Calculated properties

HSE06 ΔSCF on r2SCAN geometries run on amorphous In-Zn oxide (In:Zn = 1:1), O atom (neighbours Zn at 1.94 Å (which has 3 O), Zn at 2.00 Å (4 O), In at 2.21 Å (6 O), In at 2.25 Å (6 O); 2.89 Å from the defect) at an O vacancy holding two H (charge 0; as two H on metals; the missing O was bonded to 3 In; nearest metals In at 1.9 Å, In at 2.3 Å, In at 2.4 Å, Zn at 3.2 Å and Zn at 3.3 Å) (remark: not checked against measurements; a learned potential made the glass; includes a lasting rearrangement of the glass) finished: O 1s core-level shift (CLS) from the mean O binding energy in the pristine film = -0.12 eV
HSE06 on r2SCAN+rVV10 geometries run on monoclinic (P21/c) HfO2 with Be on 3.12% of the cation sites and compensating vacancies on 1.56% of the O sites, clamped to the polar phase's (111) plane at 0% biaxial strain, in its own lowest orientation, one quasi-random Hf31BeO63 cell (remark: not checked against measurements; the monoclinic phase is strongly distorted) finished: ΔE relative to the polar Pca2_1 film = -2.0 meV per formula unit